Simulation summary

When Ag substituting for Cu in ScCu4In (F-43m) (1 in 16) is calculated with r2SCAN meta-GGA, the DOS near E_F (about ±0.4 eV) is 0.205 states/eV per atom. We ran PET-OMAD-S+D3(BJ) (machine-learned potential) on monoclinic Mg5SrTe2Se4 (No. 5) and found that its ΔH_f is -1.25 eV per atom. When Re substituting for Cu (site 1 of 2) in kesterite Cu2ZnGeS4 (I-4) (1 in 10) is calculated with MACE-MPA-0 (machine-learned potential), the substitution energy E_sub is 3.14 eV. When monoclinic In4Se3S2 (No. 12) is calculated with r2SCAN+SOC (remark: doubtful: it includes the strain energy of another functional's geometry), the ΔH_f is -0.64 eV per atom. When hexagonal V2Ba3O3S4 (No. 173) is calculated with r2SCAN meta-GGA, the DOS near E_F (about ±0.4 eV) is 0.177 states/eV per atom, the spin polarization around the Fermi energy is 98.32 % and the max. atomic spin moment m_s is 1.851 Bohr magnetons. We ran DFT (PBEsol) on orthorhombic AlCuNi2 (No. 47) and found that its transverse elastic wave velocity in the polycrystal is 3.093 km s⁻¹ and its θ_D^el is 460.8 K. We ran r2SCAN meta-GGA on tetragonal ZnCu6Pt (No. 123) and found that its DOS near E_F (about ±0.4 eV) is 0.280 states/eV per atom. We ran HISS on the (10-10) surface of rhombohedral Pd2LaMg (No. 166) (7.8 Å thick) (remark: doubtful: it includes the strain energy of another functional's geometry) and found that its E_surf is 1.08 J m⁻². We ran rVV10 on orthorhombic RhNb (No. 51) and found that its DOS near E_F (about ±0.4 eV) is 0.899 states/eV per atom. We ran r2SCAN meta-GGA on Ge5Te6 (C2/m) and found that its DOS near E_F (about ±0.4 eV) is 0.481 states/eV per atom. When the (11-20) surface of rhombohedral AlCuF6 (No. 148) (4.8 Å thick) is calculated with vdW-DF2, the net magnetization is 0.00 Bohr magnetons per atom. We ran r2SCAN meta-GGA on substitutional calcium on the tin site (Ca_Sn) in cubic niobium-tin (substitution level 1/8) and found that its DOS near E_F (about ±0.4 eV) is 1.042 states/eV per atom. When the (11-20) surface of trigonal Ag2SrSeTe (No. 156) (6.8 Å thick) is calculated with HSE06 hybrid DFT, the calculated E_g^dir is 1.858 eV. When Ga substituting for Sn (site 1 of 2) in SnGe3Si (R3m) (1 in 6) is calculated with r2SCAN+rVV10, the DOS near E_F (about ±0.4 eV) is 0.092 states/eV per atom. We ran HSE06 hybrid DFT on the (110) surface of tetragonal RhCaP (No. 109) (10.2 Å thick) and found that its calculated E_g is 0.00 eV. When the (101) surface of tetragonal Sc3Y4 (No. 139) (6.8 Å thick) is calculated with optPBE-vdW, the DOS near E_F (about ±0.2 eV) is 2.094 states/eV per atom.